r2SCAN run on Pt12Sn3Ti [P4/mmm] finished: reflectance (450 nm) = 60 %, reflectance (550 nm) = 62 %, reflectance (633 nm) = 60 %, reflectance (650 nm) = 61 %
r2SCAN+rVV10 run on Sr2ScInTe5 [Cmc21] finished: electron density of states mass = 0.51 m_e, effective density of conduction states at 300 K = 9.1e+18 per cm³, distance to the next conduction band = 0.10 eV, hole mass = 0.83 m_e, hole density of states mass = 0.88 m_e, effective density of valence states at 300 K = 2.1e+19 per cm³
r2SCAN+rVV10 run on Ac3PbTe2 [Immm] finished: states at the Fermi level = 0.34 per eV per atom
r2SCAN run on O9Rh2Se3 [P6_3/m] finished: electrons per atom (filled shells, Rh 4d) = 7.2, band centre from the valence band top (filled shells, Rh 4d) = -2.06 eV, electrons per atom (filled shells, Se 4p) = 2.1, band centre from the valence band top (filled shells, Se 4p) = -5.78 eV, electrons per atom (filled shells, O 2p) = 4.7, band centre from the valence band top (filled shells, O 2p) = -4.05 eV